Calculated properties

r2SCAN meta-GGA predicts that a Nb dopant on a W site (Nb(W)) (next to 3 Ge and 7 Si) in W3GeSi5 (space group Fmm2) (8.33% Nb substitution) has a density of states within about 0.4 eV of the Fermi energy of 0.168 states/eV per atom. DFT (PBEsol) predicts that scandium iron phosphide (ScFe4P2) (space group P42/mnm) has a density of states within about 0.4 eV of the Fermi energy of 0.973 states/eV per atom, a spin polarization around the Fermi energy of -6.43 % and a max. atomic spin moment ms of 0.651 Bohr magnetons. rVV10 predicts that a neutral Se vacancy (site 1 of 3) in NbW2S3Se3 (space group P3m1) (36-atom cell) has a density of states within about 0.4 eV of the Fermi energy of 0.168 states/eV per atom. MN12-L predicts that an Au dopant on a Ni site (Au(Ni)) (site 2 of 4) in IrNi2CuAl4 intermetallic (space group Pmm2) (25% Au substitution) has a density of states within about 0.4 eV of the Fermi energy of 0.277 states/eV per atom. r²SCAN+D3(BJ)-ATM gives a neutral vacant In site (Va(In)) (9-fold site) in In5Ga2Sn4 intermetallic (space group C2/m) (33-site supercell) a density of states within about 0.4 eV of the Fermi energy of 0.443 states/eV per atom. DFT (PBEsol) gives a neutral Zn-on-Y antisite in Y2Pt3ZnGa4 (space group P-4m2) (30-atom cell) a density of states within about 0.4 eV of the Fermi energy of 0.478 states/eV per atom. r2SCAN meta-GGA predicts that a neutral Ta-on-Hf antisite defect (Ta(Hf)) (site 6 of 7) in Hf7TaC6N2 (space group Cm) (48-site supercell) has a density of states within about 0.4 eV of the Fermi energy of 0.207 states/eV per atom. DFT (PBEsol) predicts that a Nb dopant on a Ti site (Nb(Ti)) (site 2 of 2) in barium lanthanum titanium oxide (Ba2LaTi3O9) (space group P2/m) (1 out of 6) has a density of states within about 0.4 eV of the Fermi energy of 0.243 states/eV per atom. DFT (PBEsol) gives Zn substituting for Ga (site 2 of 2) in AgGa2Se4 (space group I-4) (1 in 10) a density of states within about 0.4 eV of the Fermi energy of 0.638 states/eV per atom. GAM predicts that LiCu3 intermetallic (space group R-3m) has a density of states within about 0.4 eV of the Fermi energy of 0.305 states/eV per atom. HSE06 hybrid DFT predicts that a Ga dopant on a Hf site (Ga(Hf)) in hafnium boride (HfB2) (space group P-3m1) (1 out of 18) (remark: doubtful: the k-mesh, or the interpolation on it, may be too coarse) has a density of states within about 0.4 eV of the Fermi energy of 0.069 states/eV per atom. DFT-LDA predicts that GeSi7C2 (space group P1) has a density of states within about 0.4 eV of the Fermi energy of 0.069 states/eV per atom.